DFT results

Task: estimate the rev-vdW-DF2 result for an ordered monolayer of the carboxylic acid C7HF5O2 (R-COOH → RCOO* + H*, R = pentafluorophenyl, H* on a surface anion) on clean (10$\bar{1}$0) facet of AlN (remark: this kind of calculation missed its lab check).
Answer: most stable coverage by energy per molecule (among 2.59, 3.24 and 4.32) 3.24 molecules/nm²

Task: estimate the rev-vdW-DF2 result for the reaction Mo((CH$_{3}$)$_{3}$CN)2(N(CH$_{3}$)$_{2}$)2* → Mo((CH$_{3}$)$_{3}$CN)2(CH$_{3}$NCH$_{2}$)(N(CH$_{3}$)$_{2}$)* + H* on Mo(110) precovered with 4.6 CO per nm² (in-plane cell area 1.75 nm²) (remark: this method missed its lab check on clean surfaces' barriers).
Answer: reaction barrier measured from the adsorbed reactant 0.44 eV and transition-state destabilisation relative to the clean surface, both energies referenced to the gas (positive = less stable) 0.01 eV